1. Ti2N2O (space group I4/mmm): PET-OMAD-S (machine-learned potential) compression modulus 174 GPa
2. Ta2CrRu (space group P4/mmm): optB88-vdW (remark: without LO-TO splitting) top zone-centre optical mode 285 cm^-1
3. K2SrI4 (space group C2/m): DFT-PBEsol isotropic shear modulus μ (Hill approximation) 3.80 GPa, Hill Young's modulus E_H 10.03 GPa, Hill-averaged Poisson ratio 0.318, longitudinal sound velocity v_l (polycrystalline) 1.996 km/s, polycrystalline transverse sound velocity 1.031 km/s
4. TlInCl4Br2 (space group P1): SCAN+rVV10 V/N 29 Å3/atom
5. PdPt2Bi2 (space group R-3m): DFT-PBEsol formation enthalpy -0.2 eV per atom
6. Zr2SnN (space group P63/mmc): DFT-r2SCAN formation enthalpy -1.2 eV per atom
7. Ta3VC2Si2 (space group Pm): DFT-PBEsol wavenumber of the lowest-lying optical phonon at the Brillouin zone centre (negative if imaginary) 115.9 cm^-1, electron-phonon interaction constant lambda 0.558, electron mean free path at 300 K 4.620 nm
8. YLaSi2 (space group Amm2): DFT-PBEsol wavenumber of the lowest-lying optical phonon at the Brillouin zone centre (negative if imaginary) 131.8 cm^-1, electron-phonon interaction constant lambda 0.324, electron mean free path at 300 K 5.057 nm